DFT results

[HISS] RbK4AuSb2 (R-3m): calculated smallest direct gap = 1.917 eV